Simulation summary

crystal & case & functional & remark & transition-state level, with the zero of energy at the separated reactants [eV] & energy barrier with respect to the adsorbed state [eV] \\
\hline
amorphous SiO$_2$ surface bearing 4.1 OH groups per nm² & reaction O-[C5H15N2Si]* + Hf(NMe2)4 → O-Hf(NMe2)3* + [C5H15N2Si]NMe2 (Hf(NMe2)4 = tetrakis(dimethylamido)hafnium) at a full inhibitor layer of tris(dimethylamino)(methyl)silane (bound by SiMe(NMe2)3 + H* → SiC5H15N2* + C2H7N; 1.4 per nm²), 1.45 nm² cell & ωB97M-V//r2SCAN+rVV10 & not checked against measurements; from a constrained structure, not a true saddle; one patch of a glass that a learned potential made; the slab has a lower form; the true top may be higher & 0.32 & 1.36 \\